First-principles data

1. OH-terminated amorphous SiO₂ (4.1 OH nm⁻²), band of the umbrella of CH3 bonded to N (2 modes per cell) at the reacting site before the step O-H* + (O)2Hf(NEtMe)2* → (O)3Hf(NEtMe)* + HNEtMe (earlier: Hf(NEtMe)4 binds at O-H and loses NEtMe as HNEtMe, then the grafted group loses NEtMe as HNEtMe to another O-H), 1.5 nm² cell: rev-vdW-DF2 (remark: such values missed their lab check in r2SCAN+rVV10; one small patch, and a learned potential made the glass) harmonic band position averaged over modes with intensities as weights 1399 1/cm